First-principles data

Compound  Theory  Remark  Shortest interfacial Ni–Al bond, adsorbate Ni to surface Al [Å]  Shortest interfacial F–Al bond, adsorbate F to surface Al [Å]  Longest Ni-P bond length in the adsorbate [Å]  Longest F-P bond length in the adsorbate [Å]
Ni(PF3)3 adsorbed on Al-terminated Ni2Al3(10-11)  rev-vdW-DF2  some starts fell apart, so it may be short-lived  2.58  2.10  2.08  1.71